First-principles data

| Compound | Space group | System | Functional | Remark | Result |
|---|---|---|---|---|---|
| K4(O2)Cl2 | I4/mmm | - | the Bethe-Salpeter equation for an X-ray absorption spectrum (on r2SCAN's bands) | - | cross-section at the first peak of the O K edge by the Bethe-Salpeter equation 5.42 Mb |
| Sc9Ti3Mo8Ge4Si12 | Pm | - | r²SCAN | - | calculated band gap 0.00 eV |
| triclinic Ba4 Ge2 Li1 N5 O1 | No. 1 | - | r²SCAN | - | volume 18.4 Å³ per atom |
| monoclinic Au1 Cu1 Ga2 Te4 | No. 7 | temperature: 900, bands: hse06, carriers: holes, doping: 19 | phonons at Γ and the response to a field (r2SCAN) | - | static permittivity, as AMSET was given it 14.4; polar phonon's effective energy 18 meV |
| LuHO | F-43m | temperature: 300 | HSE06 | - | lattice thermal conductivity in its best direction at 300 K by the Boltzmann equation in HSE06 31.35 W/(m K); mean lattice thermal conductivity with one isotope of each element at 300 K by the Boltzmann equation in HSE06 31.38 W/(m K); share of the heat-carrying phonons' scattering that is by four-phonon collisions at 300 K by the Boltzmann equation in HSE06 8.1 %; free path beyond which half of the heat is carried at 300 K by the Boltzmann equation in HSE06 85.3 nm; lattice thermal conductivity along a at 300 K by the Boltzmann equation in HSE06 31.35 W/(m K); lattice thermal conductivity along b at 300 K by the Boltzmann equation in HSE06 31.35 W/(m K) |
| cubic Al1 Ca2 Li1 | No. 225 | - | r²SCAN | - | resistivity at 300 K 55.6 μΩ cm |
| tetragonal O8 Sn1 Ti3 | No. 115 | - | HSE06 | - | calculated least direct gap 3.91 eV; density 4.54 g/cm³; energy above competing phases 39 meV/atom |
| tetragonal Te2 Zr3 | No. 139 | - | r2SCAN+D4 | - | formation energy -0.85 eV per atom |
| tetragonal Al2 Ni1 Pt1 Si2(100) surface | No. 115 | no spin | r²SCAN | - | work function 4.70 eV |
| tetragonal Ru1 Zr9 | No. 83 | - | r²SCAN | - | net magnetic moment 0.00 μB per atom |
| monoclinic Bi2 Br5 Cl1(112̄) surface | No. 6 | - | r2SCAN+rVV10 | - | surface energy 0.21 J/m² |
| trigonal Al2 As3 Ga1 | No. 156 | temperature: 300 | Boltzmann equation in r2SCAN | - | mean lattice thermal conductivity in r2SCAN at 300 K 46.2 W/(m K); lattice thermal conductivity in its worst direction at 300 K by the Boltzmann equation in r2SCAN 37.17 W/(m K); ratio of the best direction's lattice thermal conductivity to the worst's at 300 K by the Boltzmann equation in r2SCAN 1.36; mean width of the phonons, as a share of their frequency, at 300 K by the Boltzmann equation in r2SCAN 0.31 %; share of the lattice thermal conductivity that is tunnelling between modes at 300 K by the Boltzmann equation in r2SCAN 0.30 % |
| rhombohedral AgTaO₃ (silver tantalate) | No. 167 | wavelength: 193 | HSE06 with independent particles | - | absorption coefficient at 193 nm on HSE06's bands 66.31 per μm; electronic permittivity by independent particles on HSE06's bands 4.95; Abbe number on HSE06's bands 20.4 |
| hexagonal In2 Mo1 S2 | No. 194 | - | rVV10 | - | formation energy -0.48 eV per atom |
| Pt2AuIn3Sn3 | P3m1 | - | r2SCAN+rVV10, for the best-conducting or the mean polarisation | above a zero of ε1 at 1.61 eV that is too damped to count | energy of the lowest plasmon for the best-conducting or the mean polarisation 13.43 eV |
| trigonal Al2 Co2 Si1(112̄0) surface | No. 164 | no spin | r²SCAN | - | work function 4.83 eV |